First-principles data

| Crystal | Space group | Case | Method | Result |
|---|---|---|---|---|
| wolframite InTaO4 | P2/c | - | GW (G0W0 from PBEsol) | calculated width of the largest electronic gap close to E$_{F}$ 5.230 eV; calculated electronic gap between occupied and empty levels 5.230 eV |
| V2Ru3Ir3 | P-6m2 | Pt substituting for Ir, 1 in 9 | r2SCAN | substitution energy E$_{sub}$ -0.04 eV |
| VNbCSn | P$\bar{6}$m2 | - | SevenNet-l3i5 (machine-learned potential) | bulk modulus B$_{0}$ 172 GPa |
| Ti4MoBi | C2/m | (010) surface, 5.1 Å film | HSE06 | calculated band gap 0.00 eV |